First-principles data

Crystal & Space group & Method & Density [g/cm³] & Energy above competing phases [meV/atom] & Cohesive energy [eV/atom] & States at Fermi level [per eV per atom] \\
\hline
orthorhombic GaCo$_{3}$Mn$_{2}$ & Cmmm & r2SCAN meta-GGA & 8.36 & 45 & 4.08 & 0.43 \\